{"compound": "isolated Mo adatom at the A step of stepped Ag(111) (square microfacet)", "method": "RPBE", "remark": "the adatom is metastable, as it's lower once it enters or rearranges the surface", "total-energy difference, adatom at the base of the step minus adatom on the terrace [eV]": -0.567}
{"compound": "isolated Al adatom at the A step of stepped Co(0001) (square microfacet)", "method": "RPBE", "total-energy difference, adatom at the base of the step minus adatom on the terrace [eV]": -0.740}